DFT results

Zr4CuN2 (Cmcm), interstitial Ag by r²SCAN (remark: with one Cu atom pushed out of its site) => volume that one added Ag atom takes up 19.6 Å³
SnSc$_{3}$N (Pm$\bar{3}$m) by r²SCAN => shear modulus 83 GPa, Young's modulus 201 GPa
GaSc$_{3}$ (P6$_{3}$/mmc) by PBEsol => volume 20.3 Å³/atom
NaTi$_{2}$As$_{3}$O$_{12}$ (R$\bar{3}$c) by r²SCAN => volume 14.0 Å³/atom
Sn$_{12}$In$_{17}$(110) surface (I$\bar{4}$3m) by RPBE (remark: relaxed again to a volume 8% larger than its try's) => adsorption energy of O by RPBE 0.64 eV, adsorption energy of CO by RPBE 0.00 eV, adsorption energy of O less that of CO by RPBE 0.64 eV
NiNb$_{2}$As(11$\bar{2}$) surface (P2$_{1}$/m), non-spin-polarized by r²SCAN => surface energy 1.77 J/m2
SnPd$_{3}$P$_{16}$F$_{48}$ (R3m) by r²SCAN+rVV10 => energy of formation -2.38 eV/atom
LiKTe (P4/nmm) by HSEsol => computed band gap 3.30 eV
Sn$_{24}$Ge$_{7}$O$_{40}$S (P1) by r²SCANh => net moment 0.00 μB/atom
VLuO$_{4}$ (Cmcm) by r²SCAN => electronic permittivity by r2SCAN 3.77
GaNb$_{3}$C$_{2}$ (P6$_{3}$/mmc) by r²SCAN+rVV10 => shear modulus 143 GPa, Young's modulus 353 GPa
CaNiSi2 (Cmcm), neutral Ni vacancy by r²SCAN => change of the net moment by a vacancy 0.00 μB
CdZnSn2As4 (I-4) by HSE06 => computed band gap 0.45 eV
Al$_{7}$MgBa$_{2}$(100) surface (P$\bar{4}$m2) by r²SCAN+rVV10 => surface energy 0.98 J/m2
monoclinic VInO$_{4}$ (C2/m) by HSE06 => computed band gap 4.68 eV
Ti$_{3}$Si (P6$_{3}$/mmc) by r²SCAN => energy of formation -0.47 eV/atom